Calculated properties

palladium silicide (Pd2Si) (space group P-62m, #189), fluorine interstitial defect (F_{i}), most stable site, F next to 1 Si, F taken from F2 gas; DFT (r2SCAN) (remark: not checked against measurements); E_sol (no ZPE): -1.31 eV; ZPE-corrected solution energy: -1.29 eV
Cu_i in amorphous TiB2, relaxed from the largest voids, mean over sites; RPBE on r²SCAN geometries (remark: not checked against measurements; a learned potential made the glass; the glass settled further at some sites); formation energy with μ_Cu = E(bulk Cu): 0.05 eV
amorphous SiBCN network in which 8% of the atoms are hydrogen (simulation cell Si28B24N54C8H10), one Kr atom, at one cell's lowest site, centred 2.99 Å from the nearest atom of the undisturbed glass, closest contact Kr to H 2.99 Å; rev-vdW-DF2 on r²SCAN+rVV10 geometries (remark: not checked against measurements; the glass is a bond-switching model); binding energy of the dissolved species in the host (free gas as zero, negative if bound): -0.28 eV
Ir (space group Fm-3m), interstitial C, most stable site, C next to 6 Ir, C taken from CH4 with release of H2; r²SCAN+rVV10 on rescaled r²SCAN geometries (remark: the same calculation in r2SCAN missed its lab check on heats of solution); E_sol (no ZPE): 4.04 eV; solution energy including r2SCAN zero-point energy: 3.48 eV
Al_i in amorphous MgAl2O4, charge 0, mean over cells' lowest sites; r²SCAN+rVV10 on r²SCAN geometries (remark: not checked against measurements; a learned potential made the glass; an electronic state is unsure); formation energy with μ_Al = E(bulk Al): 2.59 eV; solution energy (atomic Al reference): -1.14 eV
In_i in amorphous Si4O5N2, charge +2, Fermi level at mid-gap, mean over cells' lowest sites; HSE06 on r²SCAN geometries (remark: not checked against measurements; a learned potential made the glass); solution energy (atomic In reference): 0.57 eV
cubic CoSi$_2$ (space group No. 225), Na atom occupying a Co lattice site, chemical potentials bounded by the elemental phases or spontaneous vacancy formation, competing compounds not considered; optB86b-vdW on r²SCAN geometries (remark: not checked against measurements); dissolution energy of Na from bulk Na (Co-rich): 4.89 eV; dissolution energy of Na from bulk Na (Si-rich): 3.55 eV
amorphous sp²-bonded BN, one H2 molecule, at one cell's lowest site, centred 2.99 Å from the nearest atom of the undisturbed glass, closest contact H to B 2.95 Å; rev-vdW-DF2 on r²SCAN+rVV10 geometries (remark: not checked against measurements; the glass is a bond-switching model; for the intact gas, which may also react with the glass); binding energy of the dissolved species in the host (free gas as zero, negative if bound): -0.21 eV